Calculated properties

Ce2Cu5Zn2 (R-3m)
functional: DFT (r2SCAN)
electrons per atom (filled shells, Zn 3d): 9.9
band centre from the Fermi level (filled shells, Zn 3d): -7.38 eV

Na3Li2UO6 (C2/m)
functional: hybrid DFT (HSE06)
sizes of the largest moments within atomic spheres (O): 0.23 μB

Zr2PtIn (P4/mmm)
functional: DFT (r2SCAN)
interband ε2 (3 eV): 12
interband ε2 (5 eV): 12

Ra2Ag5CmS6 (C2/m)
functional: DFT (r2SCAN)
band centre from the valence band top (filled shells, S 3p): -2.57 eV

BaCuRuF7 (Cc)
functional: DFT (r2SCAN)
magnetisation: 0.17 T

CaMg3GeN4 (Cm)
functional: r²SCAN shifted to the HSE06 gap
refractive index at 589 nm (at 13° from a): 2.25
refractive index at 589 nm (at 55° from c): 2.29
refractive index at 589 nm (along b): 2.30

ordered Sr0.25Ca0.75Se (P4/mmm)
functional: r²SCAN+rVV10 shifted to the HSE06 gap
onset of direct absorption at 1 per μm: 3.76 eV
theoretical onset above band gap: 0.79 eV
onset of direct absorption at 10 per μm: 3.93 eV
direct absorption at 589 nm: 0.00 per μm
efficiency of an ideal solar cell 0.5 μm thick by direct absorption: 0.6 %

Zr3TaRu4 (R-3m)
functional: DFT (r2SCAN)
resistivity times mean free path along worst axis: 14.6 ×10⁻¹⁶ Ω m²

TaVSn (I4mm)
functional: DFT (r2SCAN)
nearest neighbours (Ta–V): 2.73 Å
nearest neighbours (Ta–Sn): 2.85 Å

MnP2O7 (P6_3/m)
functional: r²SCAN+U
nearest neighbours (P–O): 1.52 Å
nearest neighbours (Mn–O): 1.88 Å

Zr3FeGa3Ge2 (P-62m)
functional: DFT (r2SCAN)
theoretical band gap: 0.00 eV

BiSn4Se7 (Cm)
functional: r²SCAN+rVV10
resistivity times mean free path along worst axis: 171 ×10⁻¹⁶ Ω m²

NaMoF6 (C2/m)
functional: r²SCAN+U
formation energy: -2.80 eV per atom

BaSrCa2Sb2O (I4mm)
functional: r²SCAN+rVV10 shifted to the HSE06 gap
refractive index at long wavelengths: 2.77
electronic permittivity: 7.69
refractive index at 589 nm: 3.12
birefringence at long wavelengths: 0.132
birefringence at 589 nm: 0.005
onset of direct absorption at 1 per μm: 1.22 eV

ZnAu2I4 (I-42m)
functional: r²SCAN+rVV10
hole mass (in the ab plane): 0.72 m_e
hole mass (along c): 0.96 m_e

Mn3OF5 (P-1)
functional: r²SCAN+U
magnetisation: 1.47 T
spin polarisation at Fermi level: 100 %